DFT results

With r2SCAN with half a core hole, we obtain for a hydroxyl's O at interstitial H (charge +1) in amorphous Ga2O3 (remark: such values missed their lab check; a learned potential made the glass; some sites include a lasting rearrangement of the glass) an O K-edge onset (σ = 0.25 Mb, 1 eV broadening, calibrated to expt. ZnO peak, avg. of 31 sites) of 534.43 eV, an O K-edge XANES onset energy (minimum across 31 sites, 0.25 Mb cross-section criterion, 1 eV broadening, energy scale aligned with the measured ZnO peak) of 533.74 eV, an O K-edge XANES onset energy (maximum across 31 sites, 0.25 Mb cross-section criterion, 1 eV broadening, energy scale aligned with the measured ZnO peak) of 535.21 eV, a variability (1 SD) of the O K-edge absorption threshold across 31 sites of 0.37 eV, a mean O K-edge absorption onset over the 26 sites bonded to 2 Ga (cross-section threshold 0.25 Mb, 1 eV broadening, calibrated to the measured ZnO peak) of 534.42 eV and a mean O K-edge absorption onset over the 5 sites bonded to 3 Ga (cross-section threshold 0.25 Mb, 1 eV broadening, calibrated to the measured ZnO peak) of 534.50 eV.